Computed values

compound, space group, method, remark, ΔH_mix relative to Ca4MgS5 (Immm) and Ca4MgTe5 (Immm) [meV/atom]
Ca4MgTe4S, Immm, PBEsol, doubtful: the cell and its end members may not have kept one structure, 32.86